{"formula": "Ag2PrSi2(100)", "sg": "I4/mmm", "case": "4.2 Å thick film", "xc": "DFT (PBE)", "density of states within about 0.2 eV of the Fermi level [states/eV per atom]": 1.361, "spin polarisation near the Fermi level [%]": 65.96, "largest spin moment on one atom [μB]": 2.123}
{"formula": "ThTe2I2", "sg": "C2/m", "case": "free-standing 2D crystal, 2 layers thick", "xc": "HSE06 hybrid DFT", "calculated band gap [eV]": 1.85}
{"formula": "ZrTi2TaVN5", "sg": "Imm2", "xc": "PET-OMat-S (machine-learned potential)", "formation energy [eV per atom]": -1.45}
{"formula": "ZrHf2Se6", "sg": "P-3m1", "case": "neutral Hf on the Zr site, 36-atom host supercell", "xc": "PBE+D3(BJ)", "mean outward shift of the defect site's first shell of neighbours [Å]": -0.017, "largest shift of a host atom [Å]": 0.018}
{"formula": "Ni2GaAs", "sg": "Pmn21", "case": "(100) surface, 6.9 Å film", "xc": "DFT-LDA", "remark": "doubtful: it includes the strain energy of another functional's geometry", "surface energy [J/m²]": 1.58}
{"formula": "ScCu2N2I(100)", "sg": "I-4m2", "case": "4.0 Å thick film", "xc": "DFT (PBE)", "remark": "doubtful", "density of states within about 0.2 eV of the Fermi level [states/eV per atom]": 0.257}
{"formula": "ZrHfSiN4", "sg": "I212121", "xc": "MACE-MPA-0 (machine-learned potential)", "shear modulus (Hill average) [GPa]": 71.83, "Young's modulus (Hill average) [GPa]": 186.5, "highest zone-centre vibration of the computed cell [cm⁻¹]": 722.5, "Poisson's ratio (Hill average)": 0.298, "longitudinal speed of sound in a polycrystal [km/s]": 6.135, "transverse speed of sound in a polycrystal [km/s]": 3.290}
{"formula": "Al3GaP3As(11-20)", "sg": "R3m", "case": "5.8 Å thick film", "xc": "DFT (PBEsol)", "remark": "doubtful: it includes the strain energy of another functional's geometry", "surface energy [J/m²]": 0.96}
{"formula": "NbTiSi4(010)", "sg": "Amm2", "case": "5.3 Å thick film", "xc": "DFT (PBE)", "work function [eV]": 4.71}
{"formula": "monoclinic GaInO3", "sg": "C2/m", "case": "neutral O monovacancy (site 1 of 3), relative to the pure elements, supercell of 30 atoms", "xc": "SevenNet-l3i5 (machine-learned potential)", "formation energy [eV]": 4.15}
{"formula": "Sc3Sb5Te12", "case": "free-standing 2D crystal", "xc": "DFT (PBE)", "mean distance to the nearest neighbour [Å]": 2.945, "height between the outermost atoms [Å]": 7.413, "lattice constant a [Å]": 8.488, "lattice constant b [Å]": 14.80, "mean distance from Sc to its 6 nearest neighbours [Å]": 2.981, "mean distance from Sb to its 6 nearest neighbours [Å]": 3.099}
{"formula": "chalcopyrite CuGaSe2", "sg": "I-42d", "case": "Ag substituting for Cu, 1 in 8", "xc": "DFT (PBEsol)", "substitution energy [eV]": 0.32}
{"formula": "VHfTe4", "sg": "P2/m", "case": "free-standing 2D crystal, 2 layers thick", "xc": "PBE+D3(BJ)", "density of states within about 0.2 eV of the Fermi level [states/eV per atom]": 0.496, "spin polarisation near the Fermi level [%]": 54.35, "largest spin moment on one atom [μB]": 1.456}
{"formula": "HfSnGeSiO8", "sg": "P-1", "xc": "MACE-MPA-0 (machine-learned potential)", "transverse speed of sound in a polycrystal [km/s]": 4.111, "elastic Debye temperature [K]": 618.9}
{"formula": "MoS2", "case": "neutral Mo vacancy in a sheet, 36-atom cell", "xc": "RPBE", "calculated widest gap near the Fermi level [eV]": 0.641, "calculated gap between filled and empty levels [eV]": 0.185}
{"formula": "ordered Ga0.5In0.5N", "sg": "P3m1", "case": "neutral In monovacancy, 36-atom host supercell", "xc": "r2SCAN meta-GGA", "mean outward shift of the defect site's first shell of neighbours [Å]": 0.065, "largest shift of a host atom [Å]": 0.197}
{"formula": "D019 Ir3W", "case": "Ta at the W position, substituted fraction x = 1/6", "xc": "r2SCAN meta-GGA", "lattice constant a [Å]": 5.525, "lattice constant c [Å]": 4.413, "mean distance from the doped site to its 12 nearest neighbours [Å]": 2.758, "change in volume per atom [%]": 0.402}
{"formula": "InGaTe2", "sg": "R-3m", "case": "Cd substituting for In, 1 in 13", "xc": "DFT (PBE)", "density of states within about 0.4 eV of the Fermi level [states/eV per atom]": 0.397}
{"formula": "Al2YLaO6", "sg": "R32", "xc": "revPBE", "formation energy [eV per atom]": -3.06}
{"formula": "TiMoN2", "sg": "P-6m2", "xc": "DFT (PBEsol)", "density of states within about 0.4 eV of the Fermi level [states/eV per atom]": 0.334}
{"formula": "Rh3Pb2S2", "sg": "R-3m", "case": "N substituting for S, 1 in 8", "xc": "DFT (PBEsol)", "substitution energy [eV]": 2.20}
{"formula": "Nb3GaAl2N8", "sg": "Pm", "xc": "rev-vdW-DF2", "formation energy [eV per atom]": -0.93}
{"formula": "In4Te2SeS", "sg": "Cm", "xc": "r2SCAN+D4", "calculated band gap [eV]": 0.57}
{"formula": "Sn2VS6", "sg": "C2/m", "case": "free-standing 2D crystal, 2 layers thick", "xc": "DFT (PBE)", "magnetic moment [μB per atom]": 0.11}